formula & symmetry & system & theory & remark & dissociative adsorption energy of CO with fragments on neighboring sites, relaxed and evaluated with a machine-learned potential [eV] \\
\hline
BTiW & Cmcm & (010) slab & PET-MAD, on structures that it relaxed and DFT didn't & on the Ti side of (010), next to B and Ti & -5.21 \\